{"compound": "AlAs", "system": "(110) surface slab, roughly 10 angstroms thick", "method": "GGA-PBE", "lattice constant a [Å]": 4.056, "lattice constant b [Å]": 5.736, "mean distance to the nearest neighbour [Å]": 2.463, "height between the outermost atoms [Å]": 8.544}
{"compound": "Fe2Mn (0001) surface", "space_group": "P-3m1, No. 164", "system": "film thickness 4.8 Å", "method": "GGA-PBE", "magnetic moment [μB per atom]": 1.50}